Task: estimate the DFT (r2SCAN) result for an In atom (bonded to 6 O at 2.10 to 2.50 Å) in amorphous 2:1:1 indium-gallium-zinc oxide (quenched structure 7, no defects) (remark: such values missed their lab check, which had only other elements; a learned potential made the glass).
Answer: ¹¹⁵In quadrupolar coupling constant C_Q 256 MHz and asymmetry ηQ of the quadrupole coupling tensor 0.40

Q: What does DFT (PBEsol) give for ZnO (zinc(II) oxide)?
A: The on-site force constant of Zn along the softest direction is 10.4 eV/Å², the on-site force constant of Zn along the intermediate principal axis is 10.9 eV/Å² and the on-site spring constant k_max of zinc in the direction of greatest stiffness is 10.9 eV/Å².

Task: estimate the binary-encounter-Bethe (BEB) theory on Hartree-Fock orbitals with an ωB97M-V threshold result for gaseous SbF2 (name: antimony difluoride) (remark: not checked against measurements).
Answer: kiz (Maxwellian, Te = 2 eV) 1.9e-16 m³/s, kiz (Maxwellian, Te = 3 eV) 1.2e-15 m³/s, kiz (Maxwellian, Te = 5 eV) 6.8e-15 m³/s and kiz (Maxwellian, Te = 10 eV) 3.5e-14 m³/s

Q: What does r²SCAN-D4//ωB97X-D3(BJ) give for the gas-phase dissociative ionization e⁻ + GeMe2F2 → GeMe2F + F⁺ + 2 e⁻ (remark: not checked against measurements)?
A: The thermodynamic threshold (T = 0 K) is 23.17 eV.

Q: What does HSE06 at r²SCAN's lattice give for the Al–H complex (Al_{Si}–H_{i}) in zircon-type hafnium orthosilicate (C1 geometry, q = 0)?
A: The length of the defect's H-O bond is 0.981 Å and the H···O distance from the defect H atom to the nearest acceptor it points toward is 1.965 Å.

Task: estimate the rev-vdW-DF2 result for breakdown of Ti(NH)I already adsorbed on N/Ti-terminated TiN(100) into TiI* and NH*.
Answer: titanium-nitrogen distance in the activated complex (bond being broken) 4.31 Å, modulus of the imaginary harmonic frequency of the transition structure on a rigid slab 17 cm⁻¹, net charge on the adsorbate at the saddle point (Bader partitioning) -0.53 e and ZPE correction to Ea,fwd -0.01 eV

Task: estimate the rev-vdW-DF2 result for I_S in free-standing monolayer 1T-HfS2 (remark: a shallow level, mostly set by the cell's size; depends on the cell's size; such values missed their lab check).
Answer: (+/0) defect level above the top of the valence band 0.99 eV, (+/0) defect level below the bottom of the conduction band 0.24 eV and position of the +1/0 defect transition level relative to E_vac -5.53 eV

Q: What does B3LYP-D4/C-PCM give for the intermediate in the aqueous cleavage of the Sn-O bond of Sn(OH)3-OZn(OH)(H2O)2 (a cluster model of an oxide of In, Ga, Zn or Sn, such as IGZO or ITO) by HCl (3 further explicit waters, etchant at 1 mol/L, its parts already together, a path on which the metal first binds the new group; at this point: with the bond whole and a new group other than water on the metal)?
A: The distance between the central Sn and the leaving O is 2.131 Å, the Sn–Cl distance to the incoming group is 2.521 Å and the angle between the newly bound group and the leaving group at the reaction center is 88 deg.

Q: What does rev-vdW-DF2//r²SCAN+rVV10 give for WCl6 adsorbed on fluorinated monoclinic HfO2(-111), with 18.3 F per nm² (coverage 0.76 per nm², intact) (remark: not checked against measurements; the surface is metastable, as it has a lower form)?
A: The adsorbate binding energy Eb (more negative = stronger binding) is -0.39 eV.

Q: What does r²SCAN+rVV10 give for Zn/W co-substituted wurtzite AlN with cation-site fractions of 12.5% Zn and 4.17% W (fully relaxed, single Al40Zn6W2N48 SQS)?
A: The calculated density is 4.056 g cm⁻³, the effective polar optical phonon frequency in the plane normal to c is 618 cm⁻¹ and the effective polar optical phonon frequency parallel to the c axis is 553 cm⁻¹.

Q: What does DFT (PBEsol) give for the band of the symmetric N-H stretch of weakly hydrogen-bonded NH2 bonded to Al (3 modes per cell) at the reacting site after the step N-H* + HfCl4 → N-HfCl3* + HCl on NH2/H-terminated AlN(10-10) (one NH2 on each surface Al, one H on each surface N) (cell area 0.9 nm²) (remark: not checked against measurements; the product may have lower forms; rough, from few k-points)?
A: The in-plane IR intensity per cell (x + y) is 170 km/mol.

Task: estimate the r²SCAN with HSE06 band edges result for a substitutional P impurity at the N site in indium aluminum nitride (InAl7N8) in No. 8 (chemically ordered alloy, 2a site, 4 Al neighbors, mean bond length 1.94 Å) (remark: a charge may not be stable; the host's gap may be too narrow).
Answer: (2+/+) defect level above the top of the valence band 0.36 eV and (2+/+) defect level below the bottom of the conduction band 4.17 eV

Q: What does HSE06 on r²SCAN geometries give for an O atom (neighbours Ga at 1.86 Å (which has 4 O), Ga at 1.88 Å (4 O), Ga at 1.89 Å (3 O); 3.09 Å from the defect) at an O vacancy holding one H (charge 0; as H on metal; the missing O was bonded to 3 In and 1 Ga; nearest metals Zn at 1.7 Å, Ga at 1.8 Å, In at 2.5 Å, Zn at 2.9 Å and Zn at 3.5 Å) in amorphous In-Ga-Zn oxide (In:Ga:Zn = 3:1:2) (remark: not checked against measurements; a learned potential made the glass; this form is never the stable one in HSE06)?
A: The isotropic component of the ¹⁷O hyperfine tensor is -65.5 MHz, the ¹⁷O hyperfine principal value (smallest in magnitude) is -56.3 MHz, the intermediate-magnitude principal component of the oxygen-17 hyperfine interaction is -56.8 MHz and the ¹⁷O hyperfine principal value (largest in magnitude) is -83.5 MHz.

Task: estimate the ωB97X-D3(BJ) result for gaseous ZnH(OH)⁺ (doublet, cation of: hydrido(hydroxo)zinc).
Answer: harmonic normal-mode frequency no. 1 of 6 counted from the lowest 319 cm⁻¹, harmonic normal-mode frequency no. 2 of 6 counted from the lowest 340 cm⁻¹, harmonic normal-mode frequency no. 3 of 6 counted from the lowest 376 cm⁻¹, harmonic normal-mode frequency no. 4 of 6 counted from the lowest 553 cm⁻¹, harmonic normal-mode frequency no. 5 of 6 counted from the lowest 2072 cm⁻¹ and harmonic normal-mode frequency no. 6 of 6 counted from the lowest 3618 cm⁻¹

Q: What does RPBE on r²SCAN+rVV10 geometries give for single gold adatom on suspended monolayer WS2 (1H polytype) without defects (remark: not checked against measurements)?
A: The out-of-plane migration barrier through the layer from the landing site is 7.98 eV.

Task: estimate the HSE06 at r²SCAN's lattice result for the Bi–N complex (Bi_{Si}–N_{i}) in Si (silicon) (charge +2, Cs symmetry, local vibrational mode: the 2nd highest of 3).
Answer: vibrational wavenumber in the harmonic approximation using a cell with 64 sites and a single k point 876 cm⁻¹